Relaxed structures from a DFT study of an N vacancy near the interface of Al2SiO5 on GaN(0001)

They can include metastable forms and reference structures, such as a clean host or a free molecule. Learned potentials proposed many of the starting structures, and made any amorphous part.

A periodic cell (Al30Ga75H4N74O76Si15, charge -4, net moment 1 μB), relaxed in r2SCAN:
274
Lattice="11.4785 0 0 -0.4415 11.47 0 0.5053 -0.5656 23.5528" pbc="T T T"
N 0.479 1.653 0.044
N 10.296 7.837 0.037
N 7.256 8.599 0.016
N 1.011 10.128 0.013
N 2.707 3.961 0.064
N 8.094 5.543 0.06
N 9.401 10.863 0.066
Ga 8.468 0.704 0.526
Ga 5.405 1.49 0.48
Ga 3.651 7.521 0.539
Ga 7.58 3.73 0.575
Ga 4.523 4.508 0.572
Ga 1.426 5.29 0.631
Ga 9.891 6 0.62
Ga 6.715 6.821 0.623
Ga 5.869 9.834 0.555
Ga 2.835 10.553 0.587
Ga 2.259 2.186 0.682
Ga 10.71 2.995 0.672
Ga 0.599 8.329 0.656
Ga 8.952 9.074 0.724
Ga -0.311 11.368 0.73
N 5.42 1.443 2.444
N 8.493 0.679 2.49
N 7.608 3.74 2.524
N 4.525 4.487 2.53
N 3.626 7.538 2.499
N 5.879 9.879 2.496
N 2.783 10.611 2.524
N 2.299 2.191 2.591
N 10.704 2.978 2.6
N 1.435 5.291 2.57
N 9.843 6.04 2.567
N 6.738 6.807 2.567
N 0.584 8.34 2.58
N 8.969 9.093 2.632
N -0.318 11.367 2.637
Ga 6.726 0.182 3.176
Ga 3.663 0.921 3.191
Ga 8.922 2.46 3.196
Ga 5.84 3.213 3.181
Ga 2.762 3.991 3.202
Ga 11.156 4.765 3.237
Ga 8.062 5.525 3.2
Ga 4.96 6.278 3.175
Ga 1.896 7.061 3.239
Ga 7.174 8.592 3.218
Ga 4.11 9.325 3.151
Ga 0.545 1.692 3.27
Ga 10.302 7.82 3.255
Ga 1.052 10.119 3.285
Ga 9.377 10.889 3.251
N 6.726 0.174 5.13
N 3.645 0.951 5.105
N 8.932 2.457 5.145
N 5.843 3.214 5.133
N 2.747 3.996 5.149
N 4.969 6.264 5.121
N 4.143 9.29 5.053
N 0.542 1.693 5.201
N 11.153 4.759 5.176
N 8.069 5.52 5.152
N 1.879 7.066 5.173
N 10.304 7.836 5.195
N 7.192 8.582 5.16
N 1.056 10.139 5.219
N 9.388 10.886 5.187
Ga 8.485 0.676 5.812
Ga 5.369 1.43 5.807
Ga 2.325 2.197 5.82
Ga 10.696 2.971 5.812
Ga 7.6 3.728 5.785
Ga 4.517 4.495 5.782
Ga 1.444 5.284 5.815
Ga 9.837 6.049 5.804
Ga 6.72 6.795 5.775
Ga 3.665 7.563 5.785
Ga 8.949 9.097 5.822
Ga 5.836 9.848 5.794
Ga 0.135 -0.102 5.878
Ga 0.6 8.381 5.877
Ga 2.899 10.6 6
N 7.568 3.723 7.74
N 4.498 4.494 7.733
N 9.832 6.064 7.749
N 6.707 6.788 7.725
N 3.653 7.493 7.722
N 5.822 9.842 7.745
N 11.52 -0.085 7.825
N 8.452 0.682 7.763
N 5.272 1.406 7.754
N 2.237 2.286 7.771
N 10.662 2.991 7.763
N 1.417 5.317 7.763
N 0.599 8.443 7.825
N 8.927 9.092 7.775
Ga 6.647 0.177 8.337
Ga 8.048 5.529 8.31
Ga 3.883 9.39 8.27
Ga 3.374 0.729 8.364
Ga 0.501 1.693 8.404
Ga 8.905 2.464 8.378
Ga 5.769 3.186 8.36
Ga 2.733 4.026 8.387
Ga 11.145 4.77 8.364
Ga 4.946 6.267 8.395
Ga 1.889 7.112 8.4
Ga 10.313 7.872 8.385
Ga 7.139 8.58 8.362
Ga 9.333 10.872 8.443
Ga 1.195 10.319 8.595
N 8.061 5.551 10.249
N 6.685 0.227 10.277
N 5.798 3.261 10.319
N 11.153 4.76 10.334
N 10.301 7.825 10.343
N 7.137 8.566 10.306
N 3.617 0.918 10.447
N 0.474 1.693 10.399
N 8.923 2.489 10.355
N 2.723 4.005 10.371
N 4.93 6.255 10.366
N 1.888 7.065 10.354
N 4.048 9.301 10.381
N 9.282 10.862 10.449
N 0.93 10.175 10.728
Ga 7.575 3.796 10.838
Ga 9.818 6.05 10.846
Ga 5.366 1.462 10.923
Ga 2.271 2.195 10.89
Ga 1.43 5.306 10.95
Ga 6.7 6.786 10.88
Ga 5.807 9.876 10.859
Ga 8.403 0.71 10.969
Ga 10.676 3.007 10.978
Ga 4.482 4.505 11.022
Ga 0.578 8.331 10.992
Ga 8.888 9.023 11.026
Ga 11.454 -0.062 11.116
Ga 3.646 7.543 11.106
Ga 2.804 10.592 11.143
H 8.951 8.648 12.518
O 6.062 10.294 12.588
O 7.55 3.861 12.702
O 9.78 5.709 12.719
O 6.829 6.439 12.685
O 5.428 1.83 12.815
O 2.195 2.139 12.784
O 1.001 8.111 12.84
O 8.304 1.111 12.859
O 11.057 3.185 12.923
O 4.152 4.181 12.916
O 1.198 5.452 12.877
O 3.593 7.078 12.911
O 3.362 10.45 12.937
O 11.031 0.421 12.98
Al 7.071 2.294 13.395
Al 0.582 1.815 13.533
Al 11.14 4.865 13.467
Al 8.171 5.454 13.49
Al 3.841 2.271 13.593
Al 2.13 6.715 13.761
Al 9.463 0.25 13.93
Si 6.44 10.095 14.095
O 8.131 10.14 14.067
Si 0.567 8.834 14.224
Al 6.335 7.075 14.278
Si 4.256 4.805 14.431
O 1.328 10.239 14.443
Si 2.873 10.831 14.392
O 10.504 8.887 14.497
O 8.112 7.073 14.63
O 3.43 0.936 14.678
O 5.938 8.678 14.674
Al 8.833 8.665 14.844
O 8.695 4.524 14.897
O 5.539 5.634 14.857
O 6.43 -0.254 15.14
O 7.071 2.433 15.069
O 4.07 3.291 15.135
O 2.934 5.548 15.102
O 0.752 1.737 15.216
O 1.173 7.581 15.159
O 11.178 5.277 15.255
O 9.68 0.794 15.528
O 3.535 10.303 15.865
Si 9.747 4.785 16.007
O 8.674 9.253 16.436
Al 0.1 6.762 16.452
Al 5.593 -0.348 16.642
Al 1.018 0.778 16.559
Si 6.615 2.443 16.556
Al 3.556 2.412 16.712
O 5.243 1.535 16.817
O 10.11 3.38 16.793
O 1.794 3.517 16.902
Al 2.792 5.063 16.941
O 0.739 10.539 16.874
O 9.696 6.127 16.956
Al 9.451 1.465 17.059
O 6.573 3.893 17.212
O 2.639 0.972 17.31
O 1.464 6.17 17.433
Al 2.645 10.648 17.411
O 7.691 1.57 17.488
O 11.159 8.119 17.481
Al 0.252 3.231 17.619
O 3.889 6.61 17.672
O 6.721 6.775 17.712
O 6.528 10.134 17.74
O 3.98 3.88 17.758
Si 8.146 9.716 17.834
O 11.311 1.392 17.867
Si 0.383 9.416 18.006
Al 8.435 6.73 18.23
O 2.024 9.063 18.221
O 4.206 10.825 18.222
O 9.335 -0.265 18.269
Si 5.327 6.893 18.497
Al 2.414 7.321 18.453
Al 5.535 4.067 18.593
O 8.426 8.444 18.816
O 11.327 4.099 19.067
Al 10.733 0.18 19.249
O 9.191 2.519 19.206
O 8.837 5.281 19.244
O 4.967 8.306 19.22
Al 5.444 10.061 19.202
O 11.226 10.22 19.214
Al 7.557 1.726 19.358
O 5.381 5.583 19.524
O 6.213 2.811 19.616
Si 9.777 4.038 19.578
O 7.071 0.096 19.954
O 2.065 6.946 20.052
O 10.684 0.909 20.901
O 5.363 10.003 21.051
O 10.135 3.731 21.2
O 1.744 -0.39 21.27
O 7.746 2.033 21.265
O 1.433 2.554 21.277
O 2.327 4.721 21.286
O 9.393 7.318 21.259
O 6.368 7.496 21.307
O 2.943 9.043 21.325
O 8.045 9.85 21.293
O 4.63 2.664 21.375
O 0.214 5.977 21.415
O 0.258 8.615 21.418
Si 6.274 2.952 21.491
O 6.738 4.493 21.453
Al 5.694 5.874 21.508
Si 2.456 6.344 21.49
O 4.077 6.676 21.465
Al 4.619 8.436 21.542
Si 6.762 10.799 21.458
Al 9.473 2.107 21.63
Al 0.461 4.215 21.567
Al 7.939 8.14 21.683
Al 0.85 0.98 21.753
Al 3.06 3.204 21.781
Si 10.874 7.295 21.837
Si 1.531 9.576 21.802
H 4.058 0.356 22.527
H 8.555 4.985 22.593
H 9.913 10.229 22.599
N 7.194 -0.337 23.212
N 2.32 6.519 23.33
N 6.34 2.689 23.367
N 4.109 0.356 23.548
N 9.482 1.922 23.472
N 11.699 4.154 23.49
N 5.494 5.709 23.495
N 4.646 8.725 23.472

A periodic cell (Al30Ga75H4N74O76Si15, charge -3), relaxed in r2SCAN:
274
Lattice="11.4785 0 0 -0.4415 11.47 0 0.5053 -0.5656 23.5528" pbc="T T T"
N 3.608 0.911 0.008
N 10.303 7.828 0.04
N 7.265 8.589 0.014
N 1.016 10.119 0.019
N 0.488 1.644 0.056
N 2.711 3.945 0.076
N 8.099 5.532 0.061
N 9.408 10.857 0.068
Ga 8.475 0.7 0.519
Ga 5.406 1.479 0.494
Ga 3.656 7.509 0.528
Ga 5.878 9.824 0.544
Ga 7.585 3.72 0.572
Ga 4.528 4.497 0.575
Ga 1.432 5.277 0.634
Ga 9.896 5.991 0.618
Ga 6.72 6.811 0.616
Ga 2.84 10.542 0.588
Ga 2.268 2.172 0.7
Ga 10.715 2.986 0.672
Ga 0.605 8.319 0.657
Ga 8.96 9.066 0.719
Ga -0.304 11.359 0.735
N 8.498 0.671 2.486
N 5.412 1.426 2.466
N 7.611 3.726 2.524
N 4.53 4.472 2.535
N 3.632 7.519 2.492
N 5.894 9.87 2.487
N 2.791 10.592 2.532
N 2.315 2.167 2.617
N 10.711 2.966 2.602
N 1.443 5.276 2.575
N 9.849 6.03 2.567
N 6.745 6.795 2.563
N 0.591 8.328 2.584
N 8.98 9.085 2.628
N -0.309 11.356 2.646
Ga 4.128 9.301 3.12
Ga 6.734 0.173 3.172
Ga 3.666 0.887 3.228
Ga 8.928 2.452 3.193
Ga 5.844 3.199 3.185
Ga 2.77 3.975 3.208
Ga 11.161 4.755 3.235
Ga 8.067 5.513 3.195
Ga 4.968 6.262 3.167
Ga 1.903 7.047 3.236
Ga 7.187 8.579 3.204
Ga 9.381 10.881 3.245
Ga 0.55 1.683 3.276
Ga 10.308 7.809 3.252
Ga 1.058 10.104 3.284
N 4.185 9.248 5.021
N 6.735 0.17 5.128
N 8.936 2.453 5.143
N 5.839 3.192 5.14
N 8.073 5.509 5.148
N 4.979 6.243 5.117
N 7.212 8.568 5.148
N 3.637 0.869 5.181
N 0.548 1.687 5.211
N 2.753 3.968 5.16
N 11.158 4.754 5.173
N 1.886 7.054 5.174
N 10.315 7.83 5.195
N 1.071 10.127 5.232
N 9.396 10.881 5.185
Ga 8.493 0.676 5.808
Ga 5.373 1.413 5.825
Ga 2.329 2.174 5.839
Ga 10.697 2.97 5.81
Ga 7.6 3.72 5.784
Ga 4.522 4.48 5.785
Ga 1.448 5.268 5.811
Ga 9.84 6.043 5.801
Ga 6.729 6.784 5.766
Ga 3.677 7.532 5.768
Ga 8.961 9.091 5.816
Ga 5.873 9.84 5.764
Ga 0.135 -0.104 5.871
Ga 0.605 8.367 5.882
Ga 2.93 10.481 5.949
N 7.565 3.731 7.739
N 4.492 4.511 7.737
N 9.834 6.077 7.746
N 6.705 6.796 7.715
N 3.65 7.537 7.714
N 5.857 9.865 7.718
N 11.507 -0.058 7.824
N 8.458 0.698 7.76
N 5.26 1.41 7.775
N 2.253 2.249 7.797
N 10.662 3.007 7.762
N 1.422 5.314 7.76
N 0.611 8.47 7.836
N 8.933 9.102 7.769
Ga 3.952 9.44 8.157
Ga 6.661 0.201 8.338
Ga 8.047 5.539 8.309
Ga 0.487 1.721 8.417
Ga 8.905 2.48 8.383
Ga 5.769 3.205 8.367
Ga 2.734 4.022 8.394
Ga 11.142 4.785 8.368
Ga 4.942 6.29 8.39
Ga 1.888 7.114 8.389
Ga 10.314 7.88 8.387
Ga 7.149 8.58 8.352
Ga 9.321 10.881 8.446
Ga 3.406 0.772 8.494
Ga 1.105 10.362 8.595
N 8.052 5.57 10.247
N 6.675 0.25 10.276
N 5.788 3.288 10.325
N 11.146 4.777 10.334
N 1.87 7.087 10.336
N 10.285 7.842 10.339
N 7.114 8.583 10.292
N 3.999 9.362 10.268
N 0.465 1.713 10.406
N 8.916 2.505 10.357
N 2.716 4.03 10.375
N 4.918 6.287 10.357
N 9.272 10.874 10.448
N 3.606 0.961 10.504
N 0.917 10.195 10.681
Ga 7.569 3.815 10.844
Ga 5.779 9.898 10.818
Ga 5.371 1.493 10.944
Ga 2.247 2.24 10.925
Ga 9.808 6.067 10.852
Ga 6.691 6.803 10.883
Ga 8.397 0.726 10.971
Ga 10.663 3.029 10.989
Ga 4.473 4.536 11.032
Ga 1.419 5.33 10.951
Ga 0.559 8.348 10.981
Ga 8.866 9.036 11.025
Ga 11.437 -0.041 11.12
Ga 3.622 7.581 11.06
Ga 2.783 10.618 11.145
H 8.92 8.639 12.508
O 6.013 10.246 12.565
O 7.55 3.87 12.706
O 9.776 5.724 12.72
O 6.819 6.445 12.684
O 5.429 1.844 12.826
O 2.176 2.169 12.805
O 0.978 8.139 12.818
O 8.291 1.11 12.856
O 11.047 3.2 12.927
O 4.145 4.194 12.919
O 1.19 5.473 12.872
O 3.573 7.127 12.867
O 3.334 10.408 12.918
O 11.024 0.429 12.976
Al 7.074 2.305 13.405
Al 0.564 1.829 13.548
Al 11.135 4.881 13.474
Al 8.168 5.465 13.496
Al 3.834 2.275 13.6
Al 2.133 6.735 13.747
Al 9.448 0.242 13.926
O 8.104 10.138 14.045
Si 6.413 10.088 14.075
Si 0.544 8.844 14.211
Al 6.328 7.076 14.281
Si 4.254 4.802 14.439
O 1.31 10.247 14.435
Si 2.863 10.815 14.378
O 10.482 8.907 14.475
O 3.431 0.917 14.645
O 8.104 7.074 14.63
O 5.924 8.676 14.679
Al 8.815 8.671 14.839
O 8.703 4.526 14.893
O 5.539 5.63 14.856
O 6.406 -0.252 15.112
O 7.082 2.434 15.079
O 4.058 3.289 15.14
O 2.937 5.565 15.094
O 1.156 7.586 15.136
O 0.742 1.75 15.229
O 11.18 5.278 15.261
O 9.676 0.786 15.52
O 3.524 10.294 15.852
Si 9.747 4.784 16.013
Al 0.099 6.767 16.448
O 8.668 9.267 16.427
Al 5.588 -0.35 16.628
Al 1.022 0.782 16.563
Si 6.621 2.445 16.564
Al 3.559 2.426 16.734
O 5.247 1.538 16.817
O 10.106 3.378 16.801
O 1.8 3.526 16.914
Al 2.795 5.075 16.945
O 0.742 10.543 16.874
O 9.693 6.128 16.959
Al 9.455 1.453 17.052
O 6.581 3.896 17.219
O 2.646 0.975 17.301
O 1.466 6.183 17.428
Al 2.643 10.645 17.402
O 7.7 1.575 17.496
O 11.154 8.128 17.468
Al 0.252 3.234 17.623
O 3.892 6.616 17.678
O 6.72 6.776 17.719
O 6.527 10.139 17.734
O 3.988 3.893 17.763
Si 8.145 9.72 17.83
O 11.311 1.393 17.87
Si 0.381 9.419 18.003
Al 8.436 6.731 18.232
O 2.021 9.064 18.221
O 4.205 10.821 18.21
O 9.338 -0.262 18.266
Si 5.329 6.896 18.505
Al 2.415 7.326 18.456
Al 5.545 4.071 18.6
O 8.428 8.448 18.811
O 11.329 4.097 19.075
O 9.191 2.518 19.243
O 4.97 8.307 19.235
Al 5.444 10.066 19.199
O 11.228 10.22 19.215
Al 10.735 0.18 19.25
O 8.839 5.283 19.25
Al 7.557 1.723 19.362
O 5.385 5.585 19.533
O 6.211 2.806 19.623
Si 9.78 4.043 19.588
O 7.076 0.089 19.956
O 2.072 6.939 20.054
O 10.689 0.904 20.907
O 5.364 10.004 21.056
O 10.14 3.739 21.212
O 1.749 -0.394 21.28
O 7.739 2.016 21.279
O 1.435 2.546 21.288
O 2.339 4.709 21.292
O 9.403 7.308 21.26
O 6.373 7.489 21.311
O 2.947 9.038 21.331
O 8.05 9.845 21.3
O 4.632 2.637 21.39
O 0.236 5.975 21.425
O 0.262 8.612 21.423
Si 6.273 2.938 21.498
O 6.735 4.48 21.462
Al 5.697 5.866 21.504
Si 2.457 6.334 21.492
O 4.079 6.67 21.474
Al 4.623 8.43 21.532
Si 6.766 10.791 21.459
Al 9.473 2.109 21.616
Al 0.469 4.207 21.57
Al 7.947 8.132 21.678
Al 0.852 0.972 21.761
Al 3.065 3.19 21.79
Si 10.883 7.289 21.838
Si 1.536 9.571 21.806
H 4.062 0.351 22.54
H 8.564 4.974 22.593
H 9.925 10.222 22.601
N 7.199 -0.345 23.218
N 2.325 6.507 23.338
N 6.343 2.675 23.38
N 9.489 1.916 23.465
N 11.705 4.146 23.495
N 5.499 5.697 23.497
N 4.652 8.717 23.473

A periodic cell (Al30Ga75H4N74O76Si15, charge -2, net moment 1 μB), relaxed in r2SCAN:
274
Lattice="11.4785 0 0 -0.4415 11.47 0 0.5053 -0.5656 23.5528" pbc="T T T"
N 3.607 0.914 0.016
N 7.266 8.591 0.019
N 1.016 10.124 0.027
N 0.487 1.649 0.062
N 2.711 3.949 0.084
N 8.099 5.537 0.068
N 10.305 7.834 0.05
N 9.407 10.861 0.072
Ga 8.479 0.71 0.509
Ga 5.404 1.482 0.498
Ga 3.656 7.514 0.525
Ga 5.879 9.824 0.543
Ga 7.587 3.722 0.565
Ga 4.527 4.501 0.582
Ga 1.434 5.283 0.639
Ga 9.896 5.996 0.622
Ga 6.718 6.813 0.617
Ga 2.84 10.545 0.588
Ga 2.266 2.176 0.703
Ga 10.709 2.99 0.666
Ga 0.607 8.324 0.662
Ga 8.96 9.07 0.721
Ga -0.304 11.363 0.736
N 8.498 0.676 2.481
N 5.411 1.427 2.472
N 7.611 3.728 2.522
N 4.53 4.474 2.543
N 3.632 7.521 2.494
N 5.895 9.872 2.488
N 2.791 10.594 2.535
N 2.315 2.169 2.621
N 10.709 2.969 2.601
N 1.444 5.279 2.582
N 9.849 6.034 2.572
N 6.745 6.796 2.566
N 0.591 8.332 2.591
N 8.98 9.088 2.631
N -0.31 11.359 2.648
Ga 4.128 9.302 3.118
Ga 6.735 0.175 3.17
Ga 3.664 0.888 3.228
Ga 8.927 2.455 3.189
Ga 5.845 3.202 3.183
Ga 2.769 3.978 3.209
Ga 11.16 4.758 3.232
Ga 8.067 5.514 3.193
Ga 4.968 6.265 3.166
Ga 1.904 7.051 3.237
Ga 7.187 8.58 3.2
Ga 9.38 10.885 3.241
Ga 0.549 1.687 3.272
Ga 10.309 7.813 3.252
Ga 1.058 10.108 3.283
N 4.185 9.251 5.021
N 6.733 0.173 5.125
N 8.934 2.455 5.139
N 5.838 3.192 5.139
N 8.073 5.509 5.146
N 4.978 6.244 5.115
N 7.212 8.569 5.144
N 3.634 0.871 5.181
N 0.545 1.691 5.207
N 2.752 3.97 5.16
N 11.157 4.756 5.171
N 1.885 7.057 5.176
N 10.316 7.833 5.196
N 1.07 10.133 5.232
N 9.393 10.885 5.18
Ga 8.492 0.679 5.805
Ga 5.37 1.413 5.823
Ga 2.326 2.177 5.835
Ga 10.695 2.974 5.806
Ga 7.598 3.721 5.781
Ga 4.521 4.482 5.782
Ga 1.447 5.27 5.809
Ga 9.84 6.045 5.797
Ga 6.728 6.785 5.762
Ga 3.678 7.533 5.766
Ga 8.961 9.094 5.811
Ga 5.875 9.84 5.759
Ga 0.132 -0.1 5.865
Ga 0.606 8.372 5.879
Ga 2.93 10.483 5.947
N 7.56 3.729 7.735
N 4.491 4.508 7.732
N 9.834 6.079 7.74
N 6.706 6.794 7.71
N 3.654 7.535 7.71
N 5.867 9.862 7.71
N 11.497 -0.05 7.815
N 8.452 0.701 7.754
N 5.25 1.404 7.772
N 2.248 2.254 7.791
N 10.658 3.012 7.755
N 1.421 5.317 7.756
N 0.619 8.481 7.834
N 8.936 9.103 7.762
Ga 3.974 9.426 8.157
Ga 6.658 0.199 8.335
Ga 8.047 5.538 8.308
Ga 7.154 8.576 8.35
Ga 0.481 1.727 8.411
Ga 8.903 2.481 8.381
Ga 5.763 3.202 8.368
Ga 2.732 4.026 8.393
Ga 11.142 4.788 8.366
Ga 4.944 6.285 8.389
Ga 1.891 7.116 8.388
Ga 10.317 7.883 8.383
Ga 9.314 10.883 8.44
Ga 3.39 0.776 8.495
Ga 1.09 10.378 8.591
N 8.053 5.566 10.242
N 6.674 0.248 10.269
N 5.787 3.285 10.321
N 11.144 4.776 10.327
N 1.869 7.084 10.33
N 10.286 7.839 10.329
N 7.114 8.581 10.287
N 3.998 9.36 10.255
N 0.464 1.714 10.395
N 8.915 2.504 10.35
N 2.714 4.029 10.371
N 4.918 6.283 10.352
N 9.27 10.873 10.436
N 3.604 0.958 10.494
N 0.916 10.194 10.659
Ga 7.568 3.812 10.846
Ga 5.779 9.895 10.817
Ga 5.371 1.49 10.944
Ga 2.246 2.239 10.922
Ga 9.808 6.065 10.852
Ga 6.692 6.8 10.882
Ga 8.396 0.724 10.965
Ga 10.662 3.028 10.987
Ga 4.473 4.534 11.034
Ga 1.416 5.329 10.952
Ga 0.559 8.345 10.976
Ga 8.867 9.034 11.017
Ga 11.437 -0.041 11.107
Ga 3.621 7.577 11.057
Ga 2.782 10.615 11.139
H 8.936 8.636 12.496
O 6.005 10.254 12.56
O 7.551 3.86 12.705
O 9.774 5.715 12.714
O 6.818 6.434 12.677
O 8.294 1.1 12.845
O 5.432 1.839 12.822
O 2.178 2.159 12.796
O 0.971 8.139 12.806
O 11.048 3.192 12.916
O 4.143 4.186 12.915
O 1.183 5.467 12.867
O 3.566 7.117 12.858
O 3.326 10.398 12.908
O 11.029 0.419 12.958
Al 7.078 2.294 13.409
Al 0.565 1.821 13.544
Al 11.13 4.871 13.478
Al 8.168 5.457 13.498
Al 3.834 2.265 13.599
Al 2.131 6.723 13.747
Al 9.451 0.22 13.906
O 8.102 10.121 14.031
Si 6.411 10.08 14.068
Si 0.539 8.837 14.205
Al 6.325 7.066 14.276
Si 4.253 4.792 14.438
O 1.309 10.235 14.435
Si 2.861 10.803 14.374
O 10.476 8.905 14.467
O 3.432 0.905 14.637
O 8.101 7.063 14.623
O 5.917 8.667 14.663
O 5.54 5.619 14.849
Al 8.813 8.659 14.838
O 8.713 4.515 14.889
O 6.412 -0.26 15.11
O 7.099 2.421 15.083
O 4.059 3.278 15.137
O 2.936 5.555 15.091
O 1.149 7.575 15.124
O 0.743 1.748 15.222
O 11.179 5.266 15.265
O 9.684 0.767 15.496
O 3.527 10.288 15.848
Si 9.746 4.774 16.019
Al 0.096 6.763 16.446
O 8.655 9.251 16.425
Al 5.591 -0.357 16.625
Al 1.036 0.796 16.565
Si 6.641 2.447 16.57
Al 3.579 2.423 16.74
O 5.268 1.535 16.823
O 10.097 3.372 16.821
O 1.791 3.524 16.931
Al 2.789 5.07 16.947
O 0.746 10.556 16.877
Al 9.468 1.419 17.029
O 9.691 6.122 16.96
O 6.589 3.899 17.22
O 2.66 0.979 17.299
O 1.464 6.185 17.427
Al 2.646 10.643 17.398
O 7.732 1.596 17.512
O 11.152 8.135 17.452
Al 0.244 3.239 17.643
O 3.893 6.619 17.681
O 6.717 6.781 17.724
O 6.529 10.142 17.736
O 3.994 3.896 17.758
Si 8.145 9.716 17.828
O 11.307 1.394 17.873
Si 0.383 9.421 17.996
Al 8.434 6.736 18.231
O 2.022 9.063 18.215
O 4.208 10.818 18.208
O 9.35 -0.266 18.25
Si 5.326 6.899 18.511
Al 2.415 7.328 18.453
Al 5.55 4.076 18.599
O 8.429 8.452 18.819
O 11.323 4.104 19.096
Al 5.446 10.068 19.201
O 11.233 10.215 19.217
Al 10.74 0.172 19.251
O 9.184 2.53 19.343
O 8.834 5.297 19.263
O 4.971 8.309 19.251
Al 7.551 1.728 19.374
O 5.384 5.587 19.54
O 6.204 2.809 19.629
Si 9.777 4.066 19.618
O 7.092 0.084 19.958
O 2.078 6.946 20.054
O 10.69 0.903 20.907
O 5.366 10.012 21.063
O 10.144 3.775 21.245
O 1.752 -0.385 21.289
O 7.709 1.997 21.308
O 1.431 2.553 21.302
O 2.344 4.711 21.301
O 9.41 7.301 21.273
O 6.374 7.489 21.32
O 2.947 9.043 21.34
O 8.055 9.846 21.316
O 4.627 2.617 21.405
O 0.271 5.994 21.447
O 0.259 8.624 21.434
Si 6.263 2.933 21.509
O 6.723 4.475 21.474
Al 5.692 5.867 21.504
Si 2.446 6.338 21.495
O 4.073 6.674 21.488
Al 4.624 8.432 21.527
Si 6.77 10.793 21.464
Al 9.462 2.126 21.577
Al 0.474 4.216 21.581
Al 7.951 8.13 21.679
Al 0.846 0.977 21.765
Al 3.064 3.191 21.797
Si 10.89 7.297 21.849
Si 1.537 9.579 21.81
H 4.061 0.355 22.548
H 8.568 4.98 22.6
H 9.925 10.223 22.606
N 7.2 -0.345 23.229
N 9.487 1.923 23.446
N 6.338 2.679 23.398
N 2.327 6.51 23.352
N 11.708 4.154 23.509
N 5.498 5.699 23.506
N 4.653 8.723 23.477
